crystal  case  functional  remark  result
clean (010) face of beta-Ga₂O₃  etch step *Ga + *OH + HCl(g) → *Ga-Cl + H2O(g) (HCl turning OH into H2O; once the site has reacted with 1 HCl), simulation cell of 1.37 nm²  rev-vdW-DF2//r2SCAN+rVV10  not checked against measurements; a barrierless path may exist; the surface is metastable, as it has a lower form  activation barrier (from the adsorbed state) 0.16 eV; transition-state energy (relative to the separated reactants) -0.11 eV; reverse barrier (from the adsorbed products) 1.10 eV
H-terminated Ge(100)-(2×1), one H per dimer atom  etch step (*Ge)2(*GeH)GeF + F(g) → (*Ge)2GeF2 + *GeH• (F• breaking the Ge-Ge dimer bond), surface area of 1.28 nm² per cell  r2SCAN+rVV10  this method missed its lab check on barriers; a barrierless path may exist; its electronic state is in doubt; semilocal DFT tends to lower or remove radicals' barriers  activation barrier (from the start of the path) 0.22 eV; transition-state energy (relative to the separated reactants) -2.98 eV; reverse barrier 0.43 eV
hydroxylated wurtzite ZnO(0001) surface with a bridging OH density of 5.6 nm⁻²  reaction O-Sn(OMe)3* + H2O → O-Sn(OH)(OMe)2* + MeOH (co-reactant's ligand exchange; following O-H* + Sn(OMe)4 → O-Sn(OMe)3* + MeOH; the grafted Sn is bonded to one O and one OH of the surface), A = 1.08 nm² per surface cell  HSE06-D3(BJ)//r2SCAN+rVV10  r2SCAN+rVV10 missed its lab check on barriers; a higher saddle may lie on the way; the barrier may be largely the molecule's release from another site; the polar slab has an unscreened field  activation barrier (from the adsorbed state) 0.94 eV; transition-state energy (relative to the separated reactants) -0.28 eV; reverse barrier (from the adsorbed products) 0.31 eV; overall barrier (largest rise from any state to a later one, desorption included) 1.19 eV
α-cristobalite SiO₂(101) with 4.9 single Si-OH groups per nm²  reaction O-Hf(C5H5)2Me* + H2O → O-Hf(C5H5)2(OH)* + CH4 (co-reactant's ligand exchange; following O-H* + HfCp2Me2 → O-Hf(C5H5)2Me* + CH4; the grafted Hf is bonded to one O of the surface), A = 1.63 nm² per surface cell  rev-vdW-DF2//r2SCAN+rVV10  r2SCAN+rVV10 missed its lab check on barriers; the saddle may be that of another motion  activation barrier (from the adsorbed state) 0.97 eV; transition-state energy (relative to the separated reactants) 0.32 eV; reverse barrier (from the adsorbed products) 2.24 eV